{"compound": "cubic Os2HfSn intermetallic", "space_group": "Fm-3m, #225", "method": "r²SCAN", "formation enthalpy [eV per atom]": -0.32}
{"compound": "trigonal potassium lithium beryllium fluoride (KLiBeF4)", "space_group": "P3, #143", "method": "r²SCAN", "mean atomic volume [Å^3/atom]": 11.7}
{"compound": "rhombohedral BAsTe3", "space_group": "R3c, #161", "method": "r2SCAN+rVV10", "net magnetic moment μ [μ_B/atom]": 0.00}
{"compound": "Heusler Co2NbAl", "space_group": "Fm-3m", "system": "double counting: fixed, kelvin: 600", "method": "PBEsol+DMFT at 600 K with a fixed double counting, paramagnetic", "Eg (DMFT, paramagnetic) [eV]": 0.0, "mass enhancement m*/m from DFT+DMFT": 2.1, "γ per formula unit (DMFT) [mJ/(mol K²)]": 27.5, "maximum persistent local moment μ_loc (one Cartesian component, paramagnetic DMFT) [μ_B]": 0.6, "largest single-axis instantaneous local moment from dynamical mean-field theory [μ_B]": 1.71}
{"compound": "Na2YCuSe3", "space_group": "P21/m", "method": "HSE06", "calculated minimum direct band gap [eV]": 1.76, "crystal density [g/cm^3]": 4.51, "formation energy with respect to competing phases [meV/atom]": 29}
{"compound": "monoclinic silver copper chloride (AgCuCl2)", "space_group": "P2/m, #10", "method": "r2SCAN+rVV10", "crystal density [g/cm^3]": 4.83, "formation energy with respect to competing phases [meV/atom]": 58, "cohesive energy per atom [eV per atom]": 3.08}
{"compound": "monoclinic potassium sodium iron chloride (K3NaFeCl6)", "space_group": "C2/m, #12", "method": "r2SCAN+U+rVV10", "crystal density [g/cm^3]": 2.20, "formation energy with respect to competing phases [meV/atom]": 62, "measured": "K3NaFeCl6 (rinneite, R-3c): density = 2.347 g/cm³"}
{"compound": "orthorhombic molybdenum iron boride (Mo2FeB2)", "space_group": "Pbam, #55", "method": "r²SCAN", "crystal density [g/cm^3]": 8.46, "cohesive energy per atom [eV per atom]": 6.08, "DOS(EF) [per eV per atom]": 0.355, "measured": "Mo2FeB2 (P4/mbm): density = 8.441 g/cm³"}
{"compound": "trigonal strontium bismuth oxide (SrBi2O6)", "space_group": "P-31m, #162", "method": "r²SCAN", "G [GPa]": 38, "Young's modulus [GPa]": 98}
{"compound": "LaMoF7", "space_group": "Pmmn", "method": "r2SCAN+rVV10", "formation enthalpy [eV per atom]": -3.49}
{"compound": "tetragonal K2PdBr2Cl4", "space_group": "I4/mmm, #139", "method": "HSEsol", "formation enthalpy [eV per atom]": -1.21}
{"compound": "hexagonal CaCuSn intermetallic", "space_group": "P63/mmc, #194", "method": "PBE", "net magnetic moment μ [μ_B/atom]": 0.00}
{"compound": "hexagonal BC", "space_group": "P63mc, #186", "method": "PBE", "formation enthalpy [eV per atom]": 0.50}
{"compound": "hexagonal TaNS", "space_group": "P63mc, #186", "method": "r2SCAN+rVV10", "net magnetic moment μ [μ_B/atom]": 0.00}
{"compound": "tetragonal SrRuSbF", "space_group": "P4/nmm, #129", "method": "r²SCAN", "formation enthalpy [eV per atom]": -1.91}
{"compound": "ScSn2TaO6", "space_group": "R3m", "method": "r2SCAN+rVV10", "formation enthalpy [eV per atom]": -2.58}